{"compound": "OH-terminated m-HfO2(-111) (terminal OH: 2.3 nm⁻², bridging OH: 2.3 nm⁻²)", "system": "C atom (bonded to O and 2 C, and to O of the surface) of intact adsorbed acetone, surface concentration Γ = 0.76 nm⁻²", "method": "r²SCAN+rVV10", "remark": "a bond of the surface opens", "d(C–O) [Å]": 1.36, "d(C–C) [Å]": 1.52, "adsorbate–surface C–O bond length [Å]": 1.53, "perpendicular height above the outermost heavy atom of the adsorbate-free substrate [Å]": 1.0}
{"compound": "hydroxylated α-cristobalite SiO2(101) (single silanols, 4.9 OH/nm²)", "system": "C atom (in C4H9Cl2HfO; bonded to O and 3 C) of the adsorbed product of the step O-HfCl3* + tBuOH → O-HfCl2(OtBu)* + HCl (earlier: HfCl4 binds at O-H and loses Cl as HCl), surface concentration Γ = 0.61 nm⁻²", "method": "r²SCAN+rVV10", "remark": "the product may have lower forms", "d(C–O) [Å]": 1.45, "d(C–C) [Å]": 1.52, "perpendicular height above the outermost heavy atom of the adsorbate-free substrate [Å]": 2.2}
{"compound": "Mo(110) surface with a 1/2 ML (2×1) oxygen overlayer in threefold sites", "system": "C atom (bonded to O and 2 C) of intact adsorbed acetone, surface concentration Γ = 0.89 nm⁻²", "method": "r²SCAN+rVV10", "d(C–O) [Å]": 1.25, "d(C–C) [Å]": 1.48, "perpendicular height above the outermost heavy atom of the adsorbate-free substrate [Å]": 1.9}
{"compound": "clean Ru(0001) surface", "system": "C atom (bonded to 2 O, and to 3 Ru of the surface) of intact adsorbed CO2, surface concentration Γ = 0.99 nm⁻²", "method": "r²SCAN+rVV10", "d(C–O) [Å]": 1.29, "shortest C(adsorbate)–Ru(surface) bond length [Å]": 2.08, "longest C–Ru bond length to the surface [Å]": 2.36, "perpendicular height above the outermost heavy atom of the adsorbate-free substrate [Å]": 1.6}
{"compound": "clean W(110) surface", "system": "C atom (bonded to O and Mo, and to 3 W of the surface; one of 3 alike) of intact adsorbed Mo(CO)6, surface concentration Γ = 0.88 nm⁻²", "method": "r²SCAN+rVV10", "remark": "at best metastable, as a reacted form is lower", "d(C–O) [Å]": 1.37, "d(C–Mo) [Å]": 2.14, "shortest C(adsorbate)–W(surface) bond length [Å]": 2.14, "longest C–W bond length to the surface [Å]": 2.35, "perpendicular height above the outermost heavy atom of the adsorbate-free substrate [Å]": 1.4}